Density: calculated and measured

cubic Ag2O: experiment: 7.143 g/cm³ (cubic, 289.8 K); 7200 kg/m³, or 7.2 g/cm³; 7.14 g/cm³ (cubic, 289.65 K); 7.1 g/cm³ (293 to 298 K) | calculated: DFT-PBEsol 7.394 g/cm³; DFT-HSE06 7 g/cm³; DFT-PBE 6.906 g/cm³; DFT-r2SCAN 7.15 g/cm³; r²SCAN+U 7.15 g/cm³
A15 W3Si (Pm-3n): experiment: 16.2 g/cm³ (X-ray) | calculated: DFT-PBEsol 16.32 g/cm³; DFT-PBE 15.93 g/cm³; DFT-r2SCAN 16.22 g/cm³
cubic Tl2SiF6: experiment: 5.72 g/cm³ | calculated: DFT-PBE 5.58 g/cm³; DFT-HSE06 5.66 g/cm³
Pt12Si5 (I4/m): experiment: 16.11 g/cm³ (β, Ni12P5 type) | calculated: DFT-r2SCAN 16.42 g/cm³
ThPb (I41/amd): experiment: 12.51 g/cm³ (tetragonal, related to α-ThSi2, X-ray density, X-ray powder diffraction) | calculated: DFT-r2SCAN 11.85 g/cm³; r²SCAN+rVV10 12.06 g/cm³
Magnéli phase Ti4O7: experiment: 4.32 g/cm³ (room-temperature triclinic, 298 K, X-ray density) | calculated: DFT-r2SCAN 4.34 g/cm³; DFT-HSE06 4.3 g/cm³
Cd2Re2O7 (Fd-3m): experiment: 8.82 g/cm³ (pyrochlore, single crystal, pycnometry) | calculated: DFT-PBEsol 8.707 g/cm³; r²SCAN+rVV10 8.88 g/cm³; DFT-r2SCAN 8.79 g/cm³
β-WO3 (Pbcn): experiment: 7160 kg/m³, or 7.16 g/cm³ (orthorhombic, 298 K) | calculated: DFT-r2SCAN 7.13 g/cm³; HSEsol 7.17 g/cm³; r²SCAN+U 7.14 g/cm³; DFT-HSE06 6.973 g/cm³